A substitutional Cl impurity at the Se site (Cl_Se) (next to 1 Nb and 2 W) in NbWS2Se2 in Pmm2 (doped with 25% chlorine) was studied in optB88-vdW (remark: doubtful), where its density of states within about 0.4 eV of the Fermi level equals 0.261 states/eV per atom.

A neutral Sn vacancy defect (Vac_Sn) in SnMgO2 in P21/m (supercell of 32 atoms) was studied in DFT (r2SCAN), where its theoretical widest gap near the Fermi level equals 1.666 eV and its theoretical gap between filled and empty levels equals 0.781 eV.

A neutral Se-on-Te antisite in Cd2SeTe in P3m1 (36-atom cell, from the pure elements) was studied in PET-OMat-S (machine-learned potential), where its defect formation energy equals -0.36 eV.

Within PBE+rVV10L, a sheet of In5GaTeSe5 (remark: doubtful) is found to have an electron affinity of 4.18 eV.

Within MACE-MPA-0 (machine-learned potential), Zn3CdO4 in Pm-3m is found to have a volume of 11.2 Å³ per atom.

Ga2PAs in C2/m was studied in MS2, where its theoretical smallest direct gap equals 1.009 eV. Experimentally, GaP0.5As0.5 (alloy, F-43m) has a smallest direct gap of 2.04 eV (polycrystal, 1e+17 carriers per cm³, 300 K, electroreflectance).

Within DFT-PBEsol, the (100) surface of Sr2FeO3Cl in P4/nmm (5.8 Å film) (remark: not the ground state) is found to have a surface energy of 0.90 J/m².

A neutral O vacancy defect (Vac_O) (4-fold site) in a sheet of HAlO2 (supercell of 32 atoms) was studied in DFT-PBEsol (remark: doubtful), where its electron affinity equals 1.11 eV.

Within PBE+D3(BJ), a sheet of beta-HfNI (2-layer-thick film) is found to have an ionization potential of 4.96 eV.

The (11-20) surface plane of h-BN-type MgO (10.5 Å thick) was studied in DFT-PBE (remark: doubtful: it includes the strain energy of another functional's geometry), where its surface energy equals 1.12 J/m². When MgO (Fm-3m) is measured, the mean surface energy is 1 J/m² (298 K).

Within DFT (r2SCAN), the (11-20) surface of ScInO3 in R3c (8.1 Å film) is found to have an electron affinity of 4.22 eV.

A sheet of LaOBiSe2 was studied in DFT (r2SCAN), where its ionization potential equals 5.49 eV.

The (11-20) surface of GaAlB2N4 in P3m1 (7.2 Å film) was studied in optB88-vdW, where its electron affinity equals 3.31 eV.

Zn3CdSe2STe in Pmm2 was studied in GLLB-SC, where its mean electron mass equals 0.12 electron masses.

The (11-20) surface plane of norsethite BaMgC2O6 in R-3m (10.1 Å thick) was studied in r2SCAN+D4, where its theoretical band gap equals 4.44 eV.

The (0001) surface of C40 TaSi2 in P6422 (8.7 Å film) was studied in r2SCAN+rVV10, where its density of states within about 0.2 eV of the Fermi level equals 0.666 states/eV per atom.

A neutral P vacancy in Hf2Nb2C2PN in I4/mmm (32-atom cell, from the pure elements) was studied in DFT (r2SCAN), where its defect formation energy equals -0.38 eV.

Within rev-vdW-DF2, ZnGeSb2 in P-4m2 is found to have an energy of formation of 0.15 eV per atom.

Within PET-OMat-S (machine-learned potential), Sc2NiAl3 in P-3m1 is found to have an elastic Debye temperature of 370.4 K.

Within DFT-PBE, a neutral O vacancy defect (Vac_O) in rosiaite-type SrSb2O6 (supercell size: 27 atoms, reference: pure elements) is found to have a defect formation energy of 3.45 eV.

WSiO4 in I-4m2 was studied in DFT-PBEsol, where its theoretical widest gap near the Fermi level equals 2.152 eV and its theoretical gap between filled and empty levels equals 0.879 eV.

ZrTiCo2Sb2 in P-4m2 was studied in DFT (r2SCAN), where its volume equals 17.7 Å³ per atom.

Within EAM (force field), the (110) surface of Ti2AgCu in P4mm (8.9 Å film) is found to have a surface energy of 1.31 J/m².

Within DFT (LDA), ZrSnHf2Si2O12 in C2 (remark: doubtful) is found to have a hole mass (harmonic mean over directions) of 3.362 m_e.

Within DFT-PBEsol, SbFeO3 in R3m is found to have a largest spin moment on one atom of 3.654 μB.

Within DFT-PBEsol, a substitutional Ti impurity at the Mn site (Ti_Mn) in orthorhombic MnAl6 (site fraction 1/4) is found to have a substitution energy of 1.28 eV.

Within HSE03, a sheet of W2MoS3Se3 (remark: doubtful) is found to have an ionization potential of 5.61 eV.

Within DFT (LDA), the (111) surface plane of W in Im-3m (12.9 Å thick) is found to have a work function of 4.43 eV. In experiments on the (111) surface of W (Im-3m), the work function is 4.35 eV (single crystal, (111) face).

Within PET-OMAD-S (machine-learned potential), Al3PN2 in Cmc21 is found to have an energy of formation of -1.06 eV per atom.

InAs in P3m1 was studied in PBE+D3(BJ), where its theoretical gap between filled and empty levels equals 0.000 eV.

Within BLYP, ScTaC2 in R-3m is found to have a density of states within about 0.4 eV of the Fermi level of 0.154 states/eV per atom.

The (100) surface of MoP2 in Cmc21 (9.4 Å film) was studied in DFT-PBEsol, where its work function equals 4.42 eV.